DFT results

Hf2ZrTiSi4 in Pm, +1.6% biaxial strain in the (010) plane | r²SCAN | longest distance from Si to its first shell of neighbours: 2.958 Å | strain normal to the (010) plane: -1.193 %
Ni₃CoTi₄Si₄ in #6, +1% biaxial strain in the (001) plane | GGA-PBE | longest distance from Si to its first shell of neighbours: 2.663 Å | strain normal to the (001) plane: -0.736 %
SnSi₅ in #11, +1% biaxial strain in the (001) plane | r²SCAN | longest distance from Si to its first shell of neighbours: 2.604 Å | strain normal to the (001) plane: -0.469 %
orthorhombic platinum silicide in #62, +0.8% uniaxial strain along [001] | GGA-PBE | longest distance from Si to its first shell of neighbours: 2.884 Å | mean transverse strain: -0.273 %
GeSi₃ in #10, -0.5% uniaxial strain along [100] | GGA-PBE | longest distance from Si to its first shell of neighbours: 2.431 Å | mean transverse strain: 0.069 %
Hf₂Sr₂SiCl₅ in #71, -0.5% biaxial strain in the (010) plane | GGA-PBEsol | longest distance from Si to its first shell of neighbours: 2.533 Å | strain normal to the (010) plane: 0.350 %
GeSi5N8 in Pm, +1.6% biaxial strain in the (001) plane | GGA-PBEsol | longest distance from Si to its first shell of neighbours: 1.776 Å | strain normal to the (001) plane: -1.207 %
Ni₂GeSi in #11, -1.2% biaxial strain in the (001) plane | GGA-PBEsol | longest distance from Si to its first shell of neighbours: 2.363 Å | strain normal to the (001) plane: 1.295 %